{"compound": "CdCN2", "space_group": "I-42d", "system": "-0.75% biaxial strain in the (100) plane", "method": "r2SCAN", "energy relative to the unstrained structure [meV/atom]": 0.357, "mean in-plane stress (negative in compression) [GPa]": -0.441}
{"compound": "Ti2VSi3", "space_group": "Amm2", "system": "+0.8% equibiaxial strain in (100)", "method": "PET-OMat-S (machine-learned potential)", "energy relative to the unstrained structure [meV/atom]": 0.881, "mean in-plane stress (negative in compression) [GPa]": 1.242}